Simulation summary

| formula | space group | system | method | result |
|---|---|---|---|---|
| RuCo | P3m1 | +2% biaxial strain in the (0001) plane | MACE-MPA-0 (machine-learned potential) | E$_{strained}$ − E$_{unstrained}$ 15.61 meV/atom; mean in-plane stress σ$_{∥}$ (positive = tensile) 9.628 GPa |
| IrMoO$_{5}$ | Amm2, no. 38 | -1.6% isotropic strain within the (001) plane | PET-OMat-S (machine-learned potential) | E$_{strained}$ − E$_{unstrained}$ 11.26 meV/atom; mean in-plane stress σ$_{∥}$ (positive = tensile) -8.725 GPa |
| ZrTi$_{3}$Si$_{8}$ | C222, no. 21 | uniaxially strained by +2% along [100], zero transverse strain | PET-OMat-S (machine-learned potential) | E$_{strained}$ − E$_{unstrained}$ 4.196 meV/atom; longitudinal stress in uniaxial tension (+) or compression (−) 4.378 GPa |
| In$_{2}$PbP$_{2}$ | Cmcm, no. 63 | -1.6% [100] uniaxial strain | PBEsol | E$_{strained}$ − E$_{unstrained}$ 2.693 meV/atom; longitudinal stress in uniaxial tension (+) or compression (−) -2.114 GPa |
| Hf$_{2}$Zr$_{2}$CN$_{2}$ | R3m, no. 160 | -0.75% isotropic strain within the (0001) plane | SevenNet-l3i5 (machine-learned potential) | E$_{strained}$ − E$_{unstrained}$ 1.979 meV/atom; mean in-plane stress σ$_{∥}$ (positive = tensile) -3.018 GPa |
| SiGe | R3m, no. 160 | +0.5% isotropic strain within the (0001) plane | GFN1-xTB (tight binding) | E$_{strained}$ − E$_{unstrained}$ 0.551 meV/atom; mean in-plane stress σ$_{∥}$ (positive = tensile) 0.753 GPa |
| Ge$_{3}$Si | P-4m2, no. 115 | -3% isotropic strain within the (100) plane | LDA | E$_{strained}$ − E$_{unstrained}$ 22.87 meV/atom; mean in-plane stress σ$_{∥}$ (positive = tensile) -5.763 GPa |
| HZO | P-4m2, no. 115 | +0.8% [001] uniaxial strain | PBE | E$_{strained}$ − E$_{unstrained}$ 0.452 meV/atom; longitudinal stress in uniaxial tension (+) or compression (−) 1.931 GPa |